compound; symmetry; theory; remark; formation energy [eV per atom]
Hf₂Ta₂C₃; #139; LDA; doubtful: it includes the strain energy of another functional's geometry; -0.75